Calculated properties

When CaLaCuFeO$_6$ (Pc) is calculated with r²SCAN+U, the elastic constant (C46) is 0.8 GPa.

We ran r2SCAN on intermetallic YCoAl$_{11}$ (C2/m) and found that its elastic constant (C46) is -10.0 GPa.